DFT results

Formula & Symmetry & Theory & Result \\
\hline
Mo3 Ru1 V4 & P4/mmm, No. 123 & r2SCAN meta-GGA & nearest neighbours (V–Mo) 2.63 Å; nearest neighbours (V–Ru) 2.63 Å \\
Ir1 Mn1 Pt6 & C2/m, No. 12 & r2SCAN meta-GGA & nearest neighbours (Mn–Pt) 2.75 Å; nearest neighbours (Ir–Pt) 2.76 Å; nearest neighbours (Pt–Pt) 2.76 Å \\
Li1 Rb2 S6 U2 & C2/m, No. 12 & r²SCAN+rVV10 & nearest neighbours (U–S) 2.65 Å; nearest neighbours (Li–S) 2.74 Å; nearest neighbours (Rb–S) 3.30 Å \\
ScIrSb & Pnma & r2SCAN meta-GGA & nearest neighbours (Ir–Sb) 2.60 Å; nearest neighbours (Sc–Ir) 2.86 Å \\
lithium tantalate & Pnma, No. 62 & r2SCAN meta-GGA & nearest neighbours (Ta–O) 1.98 Å; nearest neighbours (Li–O) 2.00 Å \\
AsPS4 & P-1 & r²SCAN+rVV10 & nearest neighbours (P–S) 1.98 Å; nearest neighbours (As–S) 2.30 Å \\
CoNi15Al4 & P4/mmm & r2SCAN meta-GGA & nearest neighbours (Co–Ni) 2.46 Å; nearest neighbours (Ni–Ni) 2.46 Å; nearest neighbours (Ni–Al) 2.48 Å \\
Ca1 Cu2 Ge2 Mg2 & R$\bar{3}$m, No. 166 & r2SCAN meta-GGA & nearest neighbours (Cu–Ge) 2.46 Å; nearest neighbours (Mg–Cu) 2.71 Å; nearest neighbours (Ca–Ge) 3.19 Å \\
Fr4Cu3F10 & C2/m & r2SCAN meta-GGA & nearest neighbours (Cu–F) 1.86 Å; nearest neighbours (Fr–F) 3.08 Å \\
Rh3 Ti2 Zn1 & P$\bar{3}$m1, No. 164 & r2SCAN meta-GGA & nearest neighbours (Ti–Rh) 2.53 Å; nearest neighbours (Rh–Zn) 2.63 Å \\
Ti5CrRh4 & P4/mmm & r2SCAN meta-GGA & nearest neighbours (Ti–Cr) 2.62 Å; nearest neighbours (Ti–Rh) 2.64 Å \\
Ag1 Cl6 Cr1 Mg1 & P$\bar{3}$1c, No. 163 & r²SCAN+U & nearest neighbours (Cr–Cl) 2.37 Å; nearest neighbours (Mg–Cl) 2.49 Å; nearest neighbours (Ag–Cl) 2.76 Å \\